Within r2SCAN with semicore states, a Ga atom (bonded to 5 O at 1.82 to 2.16 Å) in amorphous Ga-Zn-O with Ga:Zn = 2:1 (quenched structure 1, no defects) (remark: such values missed their lab check; a learned potential made the glass; the sign means little, as η is near 1) is found to have a quadrupole coupling C_Q of ⁷¹Ga of -22.9 MHz.

Within HSE06 hybrid DFT, the Σ5 (001) twist grain boundary in diamond-cubic Si (remark: not checked against measurements) is found to have a grain boundary energy of 0.822 J/m².

the elementary step MoF5(ads) + H(ads) → MoF4(ads) + HF(ads) on the Si-terminated (110) surface of Mo3Si was studied in RPBE//rev-vdW-DF2 (remark: a lower path, on which other bonds change too, may exist), where its activation barrier from the separately adsorbed reactants equals 1.12 eV.

Within rev-vdW-DF2, the reaction TiCpNCl* → TiNCl* + (Cp)* on N/Ti-terminated TiN(100) (remark: this method puts whole depositions too far uphill) is found to have a reaction energy (each species adsorbed separately) of 1.34 eV.

Within ωB97X-D3(BJ), gaseous HfHCl⁺ (doublet, cation of: chlorohydridohafnium) is found to have a zero-point energy of 0.175 eV.

the gas-phase reaction Hf(CH3O)(MeCp)2(CH3) + SiH3NHSiH3 → Hf(N(SiH3)2)(MeCp)2(CH3) + CH3OH (second reactant: a molecular model of an imide bridge; surface modeled: silicon nitride) was studied in r2SCAN-D4//ωB97X-D3(BJ) (remark: not checked against measurements), where its reaction enthalpy at 298 K equals 49.3 kJ/mol.

Within r2SCAN+rVV10, one molecule of H2S on freestanding holey graphene with one carbon hexagon removed and the 6 C atoms bordering the hole exchanged for N (saddle-point configuration for penetration) (remark: the molecule can also react with the sheet) is found to have a harmonic wavenumber of the guest with the sheet held still (7th highest mode) of 167 cm-1, a harmonic wavenumber of the guest with the sheet held still (8th highest mode) of 120 cm-1 and an imaginary wavenumber along the path with the sheet held still of 187 cm-1.

An O atom (bonded to 2 In and 1 Ga; 2.47 Å from the defect) at interstitial H (charge +1; as a hydroxyl; nearest metals Ga at 2.4 Å, Ga at 2.6 Å, In at 2.7 Å, In at 2.8 Å and In at 2.8 Å) in InGaZnO4 with an amorphous structure was studied in r2SCAN meta-GGA (remark: not checked against measurements; a learned potential made the glass; without the cell's charged background, about 0.2 eV higher per unit of positive charge; with the core hole its sign may differ), where its initial-state O 1s binding-energy shift (relative to its element's mean in the defect-free film) equals -0.12 eV and its initial-state O 1s binding-energy shift (relative to the same atom without the defect) equals 0.26 eV.

Within r2SCAN + spin-orbit coupling, Cd2Ba (space group Imma, No. 74) (r²SCAN geometry, a < b < c setting) is found to have a mean Fermi velocity of 4.98 ×10⁵ m/s.

gaseous SbCl3(SMe2) was studied in PBE0-D3(BJ), where its dipole moment equals 5.10 D, its HOMO energy equals -7.15 eV, its calculated HOMO-LUMO gap equals 5.42 eV, its zero-point energy equals 211.5 kJ/mol, its standard entropy at 298 K equals 477 J/(mol K) and its harmonic wavenumber of the strongest infrared band equals 329 cm-1.

The reaction Al(CH3)3(g) → Al(CH3)2* + CH3* (dissociative adsorption; Al(CH3)2 goes to the As atom and CH3 to the Ga atom) at two bonded surface atoms (bare Ga and bare As) on clean GaAs(110) (1.35 nm² cell) was studied in r2SCAN+rVV10, where its Bader charge of the reacting As atom at the transition state equals -1.18 e, its Bader charge of the reacting Ga atom at the transition state equals 0.89 e, its Bader charge of the reacting Al atom at the transition state equals 2.30 e and its Bader charge of the reacting C atom at the transition state equals -0.50 e.

the aqueous cleavage of the In-O bond of In(OH)2(H2O)-OSi(OH)3 (a cluster model of a silicate of In) by F⁻ (3 further explicit waters, etchant at 1 mol/L, a path on which the metal first binds the new group) was studied in PBE0-D3(BJ)/SMD//B3LYP-D4 (remark: this method missed its lab check; the metal has fewer neighbors than in many solids, so may react far more easily than its film; the metal may hold too few waters; ωB97M-V's barriers on metals are below measured ones; forms with a further bridge, which can be much lower, were left out), where its Gibbs energy barrier at 25 °C (largest rise from the reactants or any minimum reached first) equals 28.6 kJ/mol and its log10 of the Eyring rate per bond in s⁻¹ (25 °C, 1 mol/L of etchant) equals 7.8.

Rh on Si's site in 3C-SiC (space group F-43m) was studied in r2SCAN with HSE06 band edges + a polaron self-interaction correction, where its zero phonon line (hole capture at charge 0) equals 1.52 eV, its relaxation energy (hole capture at charge 0) equals 0.27 eV, its mean phonon energy (hole capture at charge 0) equals 83 meV, its lower bound on the Huang Rhys factor (hole capture at charge 0) equals 3.3, its classical barrier to nonradiative capture (hole capture at charge 0) equals 1.44 eV and its emission width at 300 K (hole capture at charge 0) equals 0.37 eV.

Within scalar-relativistic ωB97M-V, a pair of neutral K and V atoms in vacuum (pair energy minus the sum of the isolated-atom energies, lowest state found) (remark: not checked against measurements) is found to have an interaction energy (0.5 Å apart) of 895.4 eV, an interaction energy (0.6 Å apart) of 529.5 eV, an interaction energy (0.7 Å apart) of 315.0 eV, an interaction energy (0.8 Å apart) of 187.4 eV, an interaction energy (0.9 Å apart) of 118.4 eV and an interaction energy (1 Å apart) of 79.52 eV.

An In atom (bonded to 5 O; 3.13 Å from the defect) at interstitial H (charge +1; as a hydroxyl; nearest metals In at 2.6 Å, Ga at 2.6 Å, In at 2.8 Å, In at 3.1 Å and In at 3.1 Å) in amorphous multicomponent oxide with In, Ga and Zn cations in a mole ratio of 3:2:1 was studied in HSE06 on r2SCAN geometries (remark: such values missed their lab check, which had only other elements; a learned potential made the glass; includes a lasting rearrangement of the glass), where its quadrupole coupling C_Q of ¹¹⁵In equals -220 MHz.

Within r2SCAN+rVV10, the reaction Mo(PhEt)2 → C16H19Mo* + H* (by C-H scission; Mo(PhEt)2 = bis(ethylbenzene)molybdenum) on bare W(110) slab (lateral cell area: 1.13 nm²) (remark: this method missed its lab check on barriers; a structure isn't fully relaxed; crowded by its periodic images) is found to have a transition-state energy (relative to the separated reactants) of -3.90 eV.